| compound | space group | case | theory | remark | result |
|---|---|---|---|---|---|
| ordered HgS0.5Se0.5 | P3m1, no. 156 | - | LDA | doubtful: it includes the strain energy of another functional's geometry | E − E(I-42d) 9.50 meV atom⁻¹ |
| ordered In0.5Al0.5P0.75Sb0.25 | R3m, no. 160 | +2% (11-20) biaxial strain, out-of-plane dimension fixed | rMGGAC | doubtful: the run may have ended in a false, metastable or unconverged electronic or spin state | calculated energy gap 1.34 eV |
| ordered Ga0.5Al0.5Sb | P2/m, no. 10 | - | M06-2X | doubtful | calculated energy gap 2.28 eV |
| Os4Si3Ge | R3 | - | MS-PBEl | - | conduction-band effective mass 1.43 mₑ |
| AuCu4Hf | F-43m, no. 216 | - | r2SCAN+SOC | - | D(E) averaged from about 0.2 eV below to about 0.2 eV above EF 0.500 states/eV per atom |
| MoVS2Se2 | P3m1 | - | LDA | - | magnetization M 0.09 μB/atom |
| hcp Ar | P63/mmc, no. 194 | under 2 GPa | r2SCAN+D3(BJ) | - | lowest zone-center optical phonon frequency (negative if imaginary) 58.55 cm-1 |
| Sm2CuAl | P4/mmm | - | GGA-PBEsol | - | D(E) averaged from about 0.4 eV below to about 0.4 eV above EF 3.785 states/eV per atom; spin polarisation in the vicinity of the Fermi level 82.94 %; maximum spin magnetic moment on a single atom 5.575 μ_B |